According to MACE-MPA-0 (machine-learned potential), ScZnGaO4 [R3m] has an average volume per atom of 12.1 Å³/atom.
At the GGA-PBE level, CuGaSSe [No. 9] shows a harmonic mean of the directional hole effective masses of 0.208 m0, a VRH shear modulus G of 31.97 GPa, an isotropic Young's modulus in the Voigt–Reuss–Hill (VRH) scheme of 82.72 GPa, a Poisson's ratio (Voigt–Reuss–Hill average) of 0.294 and a polycrystalline longitudinal sound velocity of 4.745 km s⁻¹.
According to r²SCAN, a (001) film of AgCuSn (about 13 Å thick) has a vacuum work function of 4.53 eV.
At the SevenNet-0 (machine-learned potential) level, CaSc2CO2 [No. 139] shows a formation energy of -2.07 eV atom⁻¹.
At the rigid-ion Morse (force field) level, cobalt metastannate [No. 155] shows an average volume per atom of 11.4 Å³/atom.
According to AM05, the Cu_{Zn} defect (site 1 of 2) in MgZn3O4 [No. 38] (1 of 12 replaced) has a M_tot per cell of 1 μB and a largest single-site spin moment (m_max) of 0.542 μB.
According to GGA-PBEsol, the (110) surface of MoTi [Pm-3m] (8.8 Å film) has an average DOS within approximately ±0.2 eV of the Fermi level of 1.175 states/eV per atom.
At the GGA-PBEsol level, the Ca_{Y} defect in a sheet of YInSSe2 (14.3% Ca-doped) shows a calculated largest gap near EF of 1.555 eV and a calculated E_gap (HOMO-LUMO) of 0.000 eV.
At the PET-OMat-S+D3(BJ) (machine-learned potential) level, Al5P3As2 [No. 160] shows a single-crystal elastic constant C44 of 38.33 GPa.
At the LDA (VWN) level, the (100) epsilon-Cu3Sn surface [No. 59] (4.3 Å thick layer) shows an average DOS within approximately ±0.2 eV of the Fermi level of 0.525 states/eV per atom.
In the lab, LiZnAs (F-43m) shows a band gap of 1.5 eV (direct). At the GGA-PBEsol level, half-Heusler lithium zinc arsenide [No. 216] shows a calculated E_gap of 0.68 eV.
At the LDA level, the Cu_{Zn} defect in Mg3Zn2O5 [No. 12] (1 of 6 replaced) shows a M_tot per cell of 1 μB and a largest single-site spin moment (m_max) of 0.574 μB.
At the HSE level, the neutral v_{O} defect (next to 2 Ti) in BTO [No. 6] (simulation box of 30 atoms) (remark: doubtful) shows a M_tot per cell of 2 μB.
At the r²SCAN level, the (11-20) delafossite EuCuO2 surface (3.7 Å thick layer) shows a largest single-site spin moment (m_max) of 6.076 μB.
At the SevenNet-l3i5 (machine-learned potential) level, Li2CaSi [No. 123] shows a min. optical phonon freq. at Γ (imag. as negative) of 110.8 1/cm.
At the GGA-PBEsol level, the Pt_{Pd} defect in palladium (1 of 27 replaced) (remark: doubtful) shows an average DOS within approximately ±0.4 eV of the Fermi level of 1.575 states/eV per atom.